Calculated properties

CHCCHCCH* + O* -> CHCCHCC* + OH* on Ir (100) was studied in RPBE//rev-vdW-DF2, where its activation barrier with respect to the separately adsorbed reactants equals 1.00 eV.